Calculated properties

formula; space group; functional; formation enthalpy [eV per atom]
CaMg5La4; P4/mmm; SevenNet-l3i5 (machine-learned potential); -0.11